With r2SCAN with semicore states, we obtain for a Zn atom (bonded to 5 O at 1.95 to 2.31 Å) in a-InGaZnO4 cooled at a rate of 3 × 10¹² K/s (quenched structure 5, no defects) (remark: such values missed their lab check; a learned potential made the glass) a ⁶⁷Zn quadrupolar coupling constant C_Q of -16.3 MHz.